Calculated properties

Formula; System; Theory; Remark; Contribution of the assigned motion to the band [%]
Ir(111), with a quarter layer of O in fcc hollows (2×2); "band of the bend of CH bonded to two C and Ir (mixed with the C-C stretch of CH bonded to two C and Ir; the 4th highest in wavenumber of 6 such; one mode per cell) at the reacting site after the step RuCp2 → Ru(C5H5)* + C5H5*, 1.0 nm² cell"; r2SCAN+rVV10; the product may have lower forms; 79
(0001) surface of β-Si3N4 bearing 6.0 NH2 and 6.0 NH per square nanometer; "band of the antisymmetric Mo-F stretch of F bonded to Mo (mixed with the torsion of NH2 bonded to Si; one mode per cell) at the reacting site after the step N-MoF5* + NH3 → N-MoF4(NH2)* + HF (earlier: MoF6 binds at N-H and loses F as HF; one surface proton had also moved), simulation cell of 1.5 nm²"; r2SCAN+rVV10; "the product may have lower forms; less sure, as it couples to atoms that were held"; 63